DFT results

Q: What does r²SCAN give for Al3Y5C4(210) surface in P4/mbm (outermost layer Al (out of AlC), subsurface Y (out of Y3Al), C (out of AlC) and C)?
A: The workfunction is 3.58 eV.

Q: What does r²SCAN give for a neutral Si vacancy in In2Si2O7 in C2/m (Si-rich)?
A: The change in total magnetization is 0.0 Bohr magnetons.

Q: What does r²SCAN give for Ni5Pr(10-11) surface in P6/mmm (outermost layer half a plane of Ni, subsurface Ni and Ni)?
A: The workfunction is 4.21 eV.

Q: What does r²SCAN+rVV10 give for HfTl2Se3(100) surface in P2_1/m (outermost layer Tl, subsurface Se)?
A: The directionally averaged tensile surface stress is 0.3 N/m.

Task: estimate the r²SCAN with HSE06 band edges result for a N(Se) center in orthorhombic copper cadmium germanium selenide (site 2a at 0 0.7 0.36).
Answer: acceptor level (0/-) above Ev 0.05 eV and acceptor level (0/-) below Ec 0.89 eV

Task: estimate the HSE06 result for a statistically disordered mixed crystal of MgTixGe1−xO3 (x = 0.75) in R-3.
Answer: calculated Eg (with SOC) 5.24 eV

Q: What does r²SCAN with HSE06 band edges give for a Be(B) center in sodium metathioborate (NaBS2) in R-3c?
A: The ZPL position for electron capture by a center of charge 0 is 2.59 eV, the relaxation energy for electron capture in charge state 0 is 0.66 eV, the average phonon energy for electron capture in charge state 0 is 43 meV, the S (Huang–Rhys, lower bound) for e⁻ capture at q = 0 is 15.3, the classical energy barrier to non-radiative electron capture by the defect in charge state 0 is 1.42 eV and the photoluminescence peak energy for radiative recombination of a conduction-band electron with the defect in charge state 0 is 1.93 eV.

Q: What does r²SCAN+rVV10 give for a statistically disordered mixed crystal of HgxPd1−xSe (x = 0.867) in F-43m?
A: The mean separation between nearest-neighbor mercury and selenium atoms is 2.66 angstrom and the mean separation between nearest-neighbor palladium and selenium atoms is 2.46 angstrom.

Task: estimate the r²SCAN+rVV10 with HSE06 band edges result for a Vac(H) center in C10H18N2O8Zn in P2_1/c (site 4e at 0.16 0.24 0.94).
Answer: donor level (+/0) above Ev 0.59 eV, donor level (+/0) below Ec 4.01 eV, acceptor level (0/-) above Ev 3.14 eV and acceptor level (0/-) below Ec 1.46 eV

Task: estimate the r²SCAN result for Hf5MgN6(001) surface in C2/m (outermost layer half a plane of MgHf2, subsurface 3 N).
Answer: workfunction 3.51 eV

Q: What does r²SCAN give for a Vac(Mg)^× center in In2Mg5 in Ibam (site 4a at 0 0 0.25, Mg-rich)?
A: The unrelaxed defect formation energy is 0.78 eV.

Task: estimate the HSE06 result for the Si(Sc)-Vac(O) complex in cubic scandium sesquioxide in Ia-3.
Answer: transition level (-/3-) above Ev 5.22 eV and transition level (-/3-) below Ec 0.48 eV